Calculated properties

When TaWN2 in Cm is calculated with PBE, the N(E) within ~0.2 eV of E_F is 0.515 states/eV per atom.

We ran LDA on NiAl7 in I4/mmm (+3.6% biaxial strain in the (001) plane) and found that its N(E) within ~0.2 eV of E_F is 0.333 states/eV per atom and its mean in-plane normal stress in the tension-positive convention is 7.215 GPa.

When CrMoN2 in R-3m is calculated with PBEsol (remark: not the ground state), the N(E) within ~0.2 eV of E_F is 0.556 states/eV per atom, the spin polarization ratio near the Fermi energy is 39.96 % and the largest on-site spin moment is 2.821 Bohr magnetons.

We ran r²SCAN on YCoGa5 in P4/mmm (+4.5% biaxial strain in the (001) plane) and found that its N(E) within ~0.2 eV of E_F is 0.316 states/eV per atom.

We ran r2SCAN+rVV10 on P2OTe2 in P4/nmm (remark: doubtful) and found that its N(E) within ~0.2 eV of E_F is 0.144 states/eV per atom.

When ZnCu2SnO5 in P3m1 is calculated with rev-vdW-DF2, the N(E) within ~0.2 eV of E_F is 0.552 states/eV per atom, the spin polarization ratio near the Fermi energy is -29.65 % and the largest on-site spin moment is 0.235 Bohr magnetons.

We ran PBEsol on CoTa2 in Fm-3m and found that its N(E) within ~0.2 eV of E_F is 1.167 states/eV per atom, its mean magnitude of the group velocity on the Fermi surface is 3.321 10⁵ m/s, its spin polarization ratio near the Fermi energy is 12.75 % and its largest on-site spin moment is 0.536 Bohr magnetons.

When C54 TiSi2 (-2% uniaxial strain along [001]) is calculated with LDA, the N(E) within ~0.2 eV of E_F is 0.346 states/eV per atom.

When IrPtSi2 in P2_1/m (+2% biaxial strain in the (010) plane, other dimensions held) is calculated with revPBE, the N(E) within ~0.2 eV of E_F is 0.161 states/eV per atom.

When ZrNb in R-3m is calculated with LDA, the N(E) within ~0.2 eV of E_F is 1.537 states/eV per atom and the mean magnitude of the group velocity on the Fermi surface is 4.696 10⁵ m/s.

When NiAl2 in P-3m1 is calculated with PBE, the N(E) within ~0.2 eV of E_F is 0.417 states/eV per atom.

When MnP-type PtSi (-2.4% biaxial strain in the (001) plane) is calculated with PBE (remark: doubtful: the k-mesh, or the interpolation on it, may be too coarse), the N(E) within ~0.2 eV of E_F is 0.234 states/eV per atom.

We ran WC on GaAlNAs in Pmm2 (on the lattice of GaAlNP) and found that its N(E) within ~0.2 eV of E_F is 0.143 states/eV per atom.

We ran r²SCAN on BaGd in Pm-3m (+1% biaxial strain in the (001) plane) (remark: doubtful) and found that its N(E) within ~0.2 eV of E_F is 1.113 states/eV per atom and its spin polarization ratio near the Fermi energy is 10.48 %.

When CoAl7 in Pmmm (+1% biaxial strain in the (001) plane) is calculated with LDA, the N(E) within ~0.2 eV of E_F is 0.344 states/eV per atom, the strain energy per atom is 1.764 meV per atom and the mean in-plane normal stress in the tension-positive convention is 2.018 GPa.

We ran r²SCAN on ordered RuGe0.5Si0.5 in Pmn2_1 and found that its N(E) within ~0.2 eV of E_F is 0.662 states/eV per atom.

When α-Ge is calculated with LDA (remark: doubtful), the N(E) within ~0.2 eV of E_F is 0.017 states/eV per atom.

We ran r²SCAN on hcp Ag in P63/mmc (+2.4% biaxial strain in the (10-10) plane) and found that its N(E) within ~0.2 eV of E_F is 0.273 states/eV per atom, its mean magnitude of the group velocity on the Fermi surface is 14.16 10⁵ m/s and its mean in-plane normal stress in the tension-positive convention is 2.924 GPa.

When MgIn3 in Pm-3m is calculated with LDA, the N(E) within ~0.2 eV of E_F is 0.372 states/eV per atom and the mean magnitude of the group velocity on the Fermi surface is 12.94 10⁵ m/s.

When PtAl4 in Ccce is calculated with r²SCAN, the N(E) within ~0.2 eV of E_F is 0.332 states/eV per atom.

When ZrSi3C2Ge2 in R3m (at 4 GPa) is calculated with GFN1-xTB (tight binding), the N(E) within ~0.2 eV of E_F is 0.576 states/eV per atom.

We ran PBE on Zr2NbCN2 in P-3m1 (on the lattice of Zr2VCN2) and found that its N(E) within ~0.2 eV of E_F is 0.308 states/eV per atom, its direction-averaged Drude plasma frequency is 5.949 eV, its unscreened plasma energy in the basal plane is 5.907 eV, its c-axis unscreened plasma energy is 6.031 eV, its direction-averaged ρλ is 10.51 10⁻¹⁶ Ω m² and its basal-plane ρλ is 10.13 10⁻¹⁶ Ω m².

When TiCrCSi in R3m (-3% uniaxial strain along [0001]) is calculated with rSCAN, the N(E) within ~0.2 eV of E_F is 0.792 states/eV per atom and the mean magnitude of the group velocity on the Fermi surface is 2.387 10⁵ m/s.

We ran PBE on WP in P6_3/mmc (at 10 GPa) and found that its N(E) within ~0.2 eV of E_F is 0.369 states/eV per atom and its enthalpy relative to the WC-type phase is 67.60 meV per atom.

When a 2D sheet of VMoSeTe3 is calculated with PBE, the N(E) within ~0.2 eV of E_F is 0.473 states/eV per atom, the spin polarization ratio near the Fermi energy is -33.72 % and the largest on-site spin moment is 0.764 Bohr magnetons.

We ran LDA on LaCuGa3 in I-4m2 and found that its N(E) within ~0.2 eV of E_F is 0.274 states/eV per atom.

When Ni2InSb in Pmma (+2% uniaxial strain along [001]) is calculated with PBE, the N(E) within ~0.2 eV of E_F is 0.468 states/eV per atom, the strain energy per atom is 2.295 meV per atom and the applied uniaxial stress (σ > 0 for tension) is 1.972 GPa.

When TaWCN in P3m1 is calculated with PBEsol, the N(E) within ~0.2 eV of E_F is 0.089 states/eV per atom, the isotropic shear modulus μ (Hill approximation) is 263.8 GPa, the Hill Young's modulus E_H is 642.0 GPa, the elastic constant C11 is 687.0 GPa, the elastic constant C12 is 236.1 GPa and the elastic constant C13 is 167.8 GPa.

We ran LDA on Nb2CN in C2/m and found that its N(E) within ~0.2 eV of E_F is 0.351 states/eV per atom.

When Hf2Zr2C3N in R-3m is calculated with LDA, the N(E) within ~0.2 eV of E_F is 0.154 states/eV per atom.

When MnP-type PdGe is calculated with PBE, the N(E) within ~0.2 eV of E_F is 0.290 states/eV per atom.

When beta′-TaRu (at 3 GPa) is calculated with optB88-vdW, the N(E) within ~0.2 eV of E_F is 1.005 states/eV per atom and the mean magnitude of the group velocity on the Fermi surface is 4.972 10⁵ m/s.